{"formula": "tetragonal ordered Ge₀.₁₂₅Si₀.₈₇₅", "sg": "I4̄2m", "case": "+1% isotropic strain within the (001) plane", "xc": "GGA-PBEsol", "volume per atom [Å^3/atom]": 20.6}
{"formula": "orthorhombic FH₃K₂Mg", "sg": "Immm", "case": "+2% biaxial strain in (001), no Poisson relaxation", "xc": "r2SCAN meta-GGA", "static dielectric constant": 7.5}
{"formula": "orthorhombic ordered Ga₀.₇₅Al₀.₂₅P₀.₅Sb₀.₅", "sg": "Amm2", "xc": "r2SCAN+D3(BJ)-ATM", "remark": "doubtful: it includes the strain energy of another functional's geometry", "formation energy from the elements [eV atom⁻¹]": -0.32}
{"formula": "monoclinic S₂SbSc", "sg": "C2/c", "xc": "r2SCAN meta-GGA", "average nearest-neighbor distance at the 2-coordinate Sb site [Å]": 2.704}
{"formula": "cubic PtSn₈Zn₃", "sg": "Pm3̄m", "xc": "SevenNet-l3i5 (machine-learned potential)", "remark": "without LO-TO splitting", "highest Γ-point phonon frequency [1/cm]": 139}
{"formula": "hexagonal CuLaO₂", "sg": "P6₃/mmc", "xc": "WC", "theoretical smallest direct gap [eV]": 2.458}
{"formula": "KY2NbO6", "sg": "C2/m", "xc": "GGA-PBEsol", "G_VRH [GPa]": 54.77, "VRH-averaged elastic modulus E [GPa]": 141.8, "Voigt-Reuss-Hill Poisson ratio ν_VRH": 0.294, "polycrystalline P-wave velocity [km/s]": 6.176, "transverse sound velocity vt of the polycrystalline aggregate [km/s]": 3.336}
{"formula": "AlB2-type VB2", "sg": "P6/mmm", "xc": "GGA-PBEsol", "phonon resistivity ρph perpendicular to c at T = 300 K [μΩ cm]": 8.196, "c-axis resistivity due to electron-phonon scattering at 300 K [μΩ cm]": 6.164, "electron-phonon interaction constant lambda": 0.299, "mean free path of electrons at 300 K [nm]": 10.10, "lab value": "resistivity = 16 μΩ cm (AlB2 type, 293 K), resistivity = 13 μΩ cm"}
{"formula": "tetragonal AuRh₂Zr", "sg": "P4/mmm", "case": "lattice parameters set to ZrRh₂Cu values", "xc": "TM", "DOS near EF (about ±0.2 eV) [states/eV per atom]": 0.725, "average Fermi velocity [10⁵ m/s]": 3.497}
{"formula": "rhombohedral AgCaIn₂", "sg": "R3m", "xc": "WC", "volume per atom [Å^3/atom]": 25.4}
{"formula": "orthorhombic CaO₄Zn₃", "sg": "Amm2", "xc": "r2SCAN+D3(BJ)", "electron effective mass [m_e]": 0.26}
{"formula": "cubic CaGaH₅", "sg": "F4̄3m", "xc": "GGA-PBEsol", "remark": "without LO-TO splitting", "highest Γ-point phonon frequency [1/cm]": 1828}